{"formula": "orthorhombic Na2SiAs2", "sg": "Ibam", "case": "temperature: 300", "xc": "Boltzmann equation in PET-OMAD, on a structure that the potential relaxed and DFT didn't", "mean lattice thermal conductivity at 300 K by the Boltzmann equation in a learned potential [W/(m K)]": 1.07, "lattice thermal conductivity in its best direction at 300 K by the Boltzmann equation in a learned potential [W/(m K)]": 1.40, "lattice thermal conductivity in its worst direction at 300 K by the Boltzmann equation in a learned potential [W/(m K)]": 0.85, "ratio of the best direction's lattice thermal conductivity to the worst's at 300 K by the Boltzmann equation in a learned potential": 1.66, "mean lattice thermal conductivity with one isotope of each element at 300 K by the Boltzmann equation in a learned potential [W/(m K)]": 1.08, "mean width of the phonons, as a share of their frequency, at 300 K by the Boltzmann equation in a learned potential [%]": 6.4}